First-principles data

PBE+D3(BJ) gives Mo3ReS5Se3 (Pm) (ε_[010] = +2%, uniaxial) a maximum distance from Re to its first-shell neighbors of 2.504 angstrom and a mean ε_trans of -0.463 %. rev-vdW-DF2 predicts that MoReSe4 (Cm) (ε_[100] = -1.2%, uniaxial) has a maximum distance from Re to its first-shell neighbors of 2.546 angstrom and a mean ε_trans of 0.172 %. PBE+D3(BJ) gives ordered ReS1.25Se0.75 (Pm) (-4.5% equibiaxial strain in (001)) a maximum distance from Re to its first-shell neighbors of 2.915 angstrom and a relative change in the (001) interplanar spacing of 3.270 %. PBE+D3(BJ) predicts that Re3S4Cl (P-1) (-1.5% equibiaxial strain in (001)) has a maximum distance from Re to its first-shell neighbors of 2.657 angstrom and a relative change in the (001) interplanar spacing of 1.261 %. DFT-PBEsol gives Re3Co5 (Pmm2) a maximum distance from Re to its first-shell neighbors of 2.777 angstrom. DFT-PBEsol gives WRe3B8 (Imm2) (+1.2% biaxial strain in the (001) plane) a maximum distance from Re to its first-shell neighbors of 2.297 angstrom and a relative change in the (001) interplanar spacing of -0.603 %. DFT-r2SCAN predicts that Re3B (Cmcm) (at 5 GPa) has a maximum distance from Re to its first-shell neighbors of 2.235 angstrom and a ΔV/V of -1.219 %. PBE+D3(BJ) gives ReWS4 (Pm) (ε_[100] = -1.5%, uniaxial) a maximum distance from Re to its first-shell neighbors of 2.407 angstrom and a mean ε_trans of 0.353 %. DFT-PBEsol predicts that Re2RuPtSi2 (Pmn2_1) (+1.6% equibiaxial strain in (010)) has a maximum distance from Re to its first-shell neighbors of 2.573 angstrom. PBE+D3(BJ) predicts that Mo3ReS6Se2 (Cm) (-2.25% equibiaxial strain in (100)) has a maximum distance from Re to its first-shell neighbors of 2.539 angstrom and a relative change in the (100) interplanar spacing of 1.035 %. DFT-r2SCAN predicts that ThReB4 (Cmmm) has a maximum distance from Re to its first-shell neighbors of 2.719 angstrom. PBE+D3(BJ) gives Mo3ReS8 (Imm2) (-1.5% equibiaxial strain in (010)) a maximum distance from Re to its first-shell neighbors of 2.399 angstrom and a relative change in the (010) interplanar spacing of 0.667 %. r2SCAN+D3(BJ) gives WMo2ReS8 (Pmm2) (ε_[100] = +1%, uniaxial) a maximum distance from Re to its first-shell neighbors of 2.401 angstrom and a mean ε_trans of -0.250 %. DFT-PBEsol gives ReTcB4 (C2/m) (-0.75% equibiaxial strain in (001)) a maximum distance from Re to its first-shell neighbors of 2.242 angstrom and a relative change in the (001) interplanar spacing of 0.378 %. DFT-PBE predicts that ReAl6 (Cmcm) (+2.4% uniaxial strain along [100]) has a maximum distance from Re to its first-shell neighbors of 2.725 angstrom. DFT-PBEsol predicts that ScTaV2Re2 (Imm2) (at 4 GPa) has a maximum distance from Re to its first-shell neighbors of 2.564 angstrom and a ΔV/V of -1.675 %. DFT (LDA) predicts that ReBiO4 (Cmcm) (ε_[001] = -3%, uniaxial) has a maximum distance from Re to its first-shell neighbors of 2.002 angstrom and a mean ε_trans of 0.772 %. DFT-PBEsol gives W3Re (Immm) (ε_[001] = +1.5%, uniaxial) a maximum distance from Re to its first-shell neighbors of 2.762 angstrom and a mean ε_trans of -0.425 %. PBE+D3(BJ) gives ordered WReS2Te0.5Se1.5 (Pm) (at 0.5 GPa) a maximum distance from Re to its first-shell neighbors of 2.949 angstrom and a ΔV/V of -0.952 %.